Calculated properties

Task: estimate the HISS result for interstitial molecular O2 in amorphous In-Ga-Zn-O with In:Ga:Zn of 5:1:6 (at a site beside a void where it rests at charge 0 as a triplet O2 molecule, with O bonded to In at 2.64 Å, and O bonded to Zn at 2.29 Å, Zn at 2.38 Å) (remark: a learned potential made the glass; not checked against measurements, and a related check on crystals missed; one site in one model; includes a lasting rearrangement of the glass).
Answer: effective correlation energy U 0.03 eV